Calculations on rhombohedral SnMg2GeO6 [R3] with HSE06 (remark: doubtful: it includes the strain energy of another functional's geometry) yield an excess enthalpy over a mechanical mixture of R-3 MgGeO3 and R-3 MgSnO3 of 12.52 meV per atom.